Crystal, Symmetry, Functional, Remark, Result
Pmc21 AlInN2(100) [wurtzite (11-20)] on F-43m BeTe(110), -, r2SCAN+rVV10 with HSE06 band edges, -, band offset VBM(AlInN2) − VBM(BeTe) -0.896 eV; band offset CBM(AlInN2) − CBM(BeTe) -0.765 eV
Hf5Sb4, No. 87, r²SCAN, -, density ρ 9.97 g cm⁻³; formation energy ΔE_cp relative to the most competing phases 99 meV per atom; cohesive energy per atom 5.16 eV per atom; density of states at the Fermi level 0.88 per eV per atom
hexagonal NbAu2(10-10)/orthorhombic Al2TiO5(010), -, r2SCAN+rVV10 with HSE06 band edges, this method failed a lab check: a barrier's change between two metals on one substrate, Φ_Bn 0.567 eV; Φ_Bp 4.15 eV
P63/mmc Cd(0001) on P63/mmc Ru(0001), -, r2SCAN+rVV10, -, work of separation 2.75 J m-2; minimum atom–atom distance between film and substrate 2.66 Å; work function of Cd minus that of Ru -1.13 eV
"K0.5Ag0.5NbO3/AgNbO3, pseudomorphic on SrTiO3(001)", -, a dielectric-dependent hybrid with spin–orbit coupling, this method failed a lab check: barrier for electrons, band offset CBM(AgNbO3) − CBM(K0.5Ag0.5NbO3) -0.0169 eV
Fm-3m TiN(100) on P-4m2 AlInAs2(001) [zincblende (100)], -, r2SCAN+rVV10, this method failed a lab check: work of separation, work of separation 1.04 J m-2
Pnnm PtGe2(110) on F-43m BAs(110), -, r2SCAN+rVV10, this method failed a lab check: work of separation, work of separation 1.53 J m-2
AlLa3O6, No. 36, r²SCAN, -, calculated minimum direct energy gap 4.72 eV